We ran r2SCAN on r2SCAN+rVV10 geometries on an O atom (in CH5OSi; bonded to H and Si; accepting an H bond from O) of the adsorbed product of the step O-SiHMe(OEt)* + H2O → O-SiHMe(OH)* + EtOH (earlier: SiHMe(OEt)2 binds at O-H and loses OEt as EtOH) on am-SiO2 with a surface OH concentration of 4.1 per nm² (adsorbed at a surface density of 0.69 × 10¹⁴ per cm²) (remark: one small patch, and a learned potential made the glass; the surface is metastable, as it has a lower form; the product may have lower forms) and found that its ground-state QTAIM charge of O is -1.45 e, its Bader charge of O with the core hole (hole charge included) is -0.94 e and its gain in QTAIM electron population of the adsorbate due to the core hole (exaggerates the charge transfer) is 0.13.
When Ti_Hf in polar orthorhombic HfO2 in Pca2_1 (charge -1, spin 1/2, about C1 symmetry, nucleus: O with 2 Hf at 2.01 to 2.10 Å and 1 Ti at 2.11 Å, 2.11 Å from the atom with the most spin) is calculated with hybrid DFT (HSE06) (remark: the electron may be partly the host's own), the ¹⁷O principal hyperfine coupling constant (smallest in magnitude) is 0.15 MHz, the intermediate-magnitude principal value of the ¹⁷O hyperfine tensor is 4.44 MHz, the largest-magnitude principal value of the ¹⁷O hyperfine tensor is 4.61 MHz and the core-polarization contribution to the ¹⁷O isotropic hyperfine coupling constant is -0.14 MHz.